First-principles data

titanite (calcium titanium silicate) (C2/c) was studied in r2SCAN with HSE06 band edges (remark: only lower bounds), where its p type limit above valence band equals 1.77 eV and its n type limit below conduction band equals -0.25 eV.
Within r2SCAN+rVV10, the (101) surface of MgZnSe2 (I-42d) (outermost layer a half layer of Se, subsurface Mg, from the bulk band edges) is found to have an ionization potential of 6.3 eV.